DFT results

rev-vdW-DF2//r2SCAN+rVV10 gives the ligand transfer F* + SiCl3(CH3) → Cl* + SiFCl2(CH3), which hands Cl to a top Al atom (originally bonded to 6 F) on α-AlF3(01-12) at its sixfold-coordinated site (1.92 nm² cell) (remark: r2SCAN+rVV10 missed its lab check on barriers; a higher saddle may lie on the way; the barrier may be largely the molecule's release from another site; the saddle may be that of another motion) an energy barrier from the adsorbed state of 0.62 eV, an ETS − E_separated reactants of -0.06 eV, an activation energy of the reverse reaction, measured from the adsorbed products of 1.13 eV and an overall barrier including desorption (largest rise from any state to a later one) of 1.06 eV.
HSE06 on r2SCAN geometries predicts that a Zn atom (neighbours O at 1.87, 1.90, 1.96 and 2.12 Å; H at 1.79 Å; nearest metal In at 3.06 Å; 1.79 Å from the defect) at interstitial H (charge 0; as H on metal; nearest metals Zn at 1.8 Å, In at 2.1 Å, In at 2.7 Å, Ga at 3.2 Å and In at 3.5 Å) in InGaZnO4 (amorphous, quench rate = 270 K/ps) (remark: a learned potential made the glass; the structure isn't a minimum in HSE06; this form is never the stable one in HSE06) has a site-projected s spin magnetisation (PAW sphere) of -0.014 electrons, a p spin population ρp inside the atom's PAW sphere of -0.009 electrons and a net spin of d character in the atom's projector augmented-wave sphere of 0.083 electrons.
r2SCAN gives an O atom (bonded to 1 In, 1 Ga and 2 Zn; to 1 Ga and 2 Zn without the defect; 2.46 Å from the defect) at interstitial H (charge -1; as a hydroxyl; nearest metals Zn at 2.4 Å, Zn at 2.4 Å, In at 2.7 Å, In at 2.7 Å and Ga at 2.7 Å) in amorphous indium gallium zinc oxide with an atomic ratio of In:Ga:Zn = 5:1:3 (remark: not checked against measurements; a learned potential made the glass; it may ionize in a larger cell; metals trap two of the electrons, and in HSE06 such forms are almost never as stable as charge +1; without the cell's charged background, about 0.2 eV higher per unit of positive charge; with the core hole its sign may differ) an initial-state contribution to the O 1s binding energy shift from the average over O atoms in the defect-free film of 0.62 eV and a defect-induced initial-state shift in the O 1s binding energy of the same atom of 0.19 eV.
RPBE gives S substituting for Ti at the metastable form of the coincidence interface of C54 TiSi2(001) with N-terminated TiN(111) (one solute atom per 1.38 nm², matched at 7:19 surface cells, rotated by 4.2°, TiN strained by -3.1% and -3.6%, with a the shortest axis and c the longest) (remark: not checked against measurements; an idealized interface, with no sites tried inside the TiN; the clean interface may be only metastable; the solute relaxes over 1 Å off that site) a segregation energy at the most stable site, relative to a substitutional site in bulk TiSi2 (negative = favorable segregation) of -2.33 eV.
r2SCAN+rVV10 gives polar orthorhombic (Pca21) HfO2 with Co on 9.38% of the cation sites and compensating vacancies on 4.69% of the O sites (stress-free, one quasi-random Hf29Co3O61 cell, single domain, axis 1 the long one and 3 along the polarization as counted from fluorite) (remark: not checked against measurements) an elastic stiffness constant C44 of 69 GPa, an elastic stiffness constant C55 of 70 GPa and an elastic stiffness constant C66 of 98 GPa.
r2SCAN + Boltzmann transport with a constant mean free path predicts that Hf2Pd (Fd-3m) (r2SCAN structure) (remark: this method missed its lab check; it has a gap, or nearly one, in some functional, so may be no metal) has an apparent carrier density 1/(e·abs(⟨RH⟩)) at 295 K of 1.36 ×10²² cm⁻³ and a Hall mobility per nm of mean free path at 295 K of 2.00 cm2/V·s.
harmonic transition-state theory on r2SCAN+rVV10//rev-vdW-DF2 gives the splitting of Ru(CH3)Cl(CO)3* into RuCl(CO)3* and CH3* on the RuAl(100) surface with aluminum as the outermost layer (remark: the same calculation in rev-vdW-DF2 missed its lab check on barriers; no saddle, as the path falls straight to the products) a log10(kf/s⁻¹) at 200 °C of 9.7, a log10(kf/s⁻¹) at 300 °C of 10.3, a log10(kf/s⁻¹) at 400 °C of 10.7 and a log10 of the backward rate constant in site⁻¹ s⁻¹ at 300 °C and unit coverages of 1.9.
ωB97M-V//ωB97X-D3(BJ) gives gaseous W(NtBu)(NMe2) (name: (tert-butylimido)(dimethylamido)tungsten) (remark: a ground state's spin is unsure) a ΔE for anion relaxation from the neutral equilibrium structure of -0.07 eV.
RPBE//rev-vdW-DF2 predicts that C6H6 adsorbed on the Si-terminated (10-11) surface of hexagonal MoSi2 (remark: the same calculation in rev-vdW-DF2 missed its lab check) has an Ead (negative = bound) of 0.24 eV and a ΔE_form (ref. CH4(g) and H2(g)) of 7.23 eV.
a collision-limit estimate on PBE0-D3(BJ) predicts that the gas-phase reaction [SrF2]2 → 2 SrF2 (remark: not checked against measurements) has a log10 of the upper-bound first-order rate constant (s⁻¹) in the high-pressure limit at 200 °C of -10.2, a log10 of the upper-bound first-order rate constant (s⁻¹) in the high-pressure limit at 300 °C of -5.3 and a log10 of the upper-bound first-order rate constant (s⁻¹) in the high-pressure limit at 400 °C of -1.8.
ωB97X-D3(BJ) predicts that gaseous Si(NMe2)2(OH)⁻ (singlet, anion of: bis(dimethylamido)(hydroxo)silicon) has a minimum center–ligand bond length r(Si–N) of 1.810 angstrom, a maximum centre-to-ligand Si–N distance of 1.853 angstrom, a Si–O interatomic distance of 1.742 angstrom, a N–Si–N angle of 95 deg, a minimum N-Si-O angle of 95 deg and a widest N–Si–O angle of 104 deg.
HSE06 on r2SCAN geometries predicts that an O atom (bonded to 4 In; 3.05 Å from the defect) at interstitial H (charge -1; as H on metal; nearest metals Zn at 1.6 Å, Zn at 1.7 Å, In at 2.9 Å, In at 3.1 Å and Zn at 3.3 Å) in amorphous In-Ga-Zn oxide (In:Ga:Zn = 2:1:3) (remark: such values missed their lab check; a learned potential made the glass; usually not the lowest form at this charge) has a ¹⁷O NMR quadrupolar coupling parameter C_Q of -1.19 MHz.
r2SCAN+rVV10//rev-vdW-DF2 gives the reaction Ru(Me-amd)2(CO)2* + O* → Ru(Me-amd)(CO)2* + CH3NC(CH3)(O)NCH3* on Ru(10-11) (Me-amd: N,N'-dimethylacetamidinate) (remark: this method puts whole depositions too far uphill) a ΔEr (each adsorbed species calculated separately) of -0.04 eV.
CCSD(T)//ωB97X-D3(BJ) gives dissociative electron attachment to gas-phase BCl2(O2CH) forming O2CH⁻ and BCl2 (remark: not checked against measurements) a reaction threshold energy from thermochemistry at 0 K of 2.13 eV.
r2SCAN+rVV10 gives a slab model of the orthorhombic Pca21 ZrO2 (010) surface (free-standing, 6 cation layers) (polar axis c, with 2 × (O replaced by NH) on each face per 27 Å² cell) (remark: not checked against measurements; sensitive to the arrangement of H) an absolute vacuum-level difference between the two surfaces of 0.00 eV and a change in ionization potential relative to the bare film (from the bulk VBM, averaged over both surfaces) of -1.46 eV.
B2GP-PLYP-D3(BJ)//ωB97X-D3(BJ) predicts that the gas-phase dissociative electron attachment e⁻ + MoOCl(OiPr) → MoCl(OiPr) + O⁻ (remark: not checked against measurements) has a reaction threshold energy from thermochemistry at 0 K of 5.59 eV.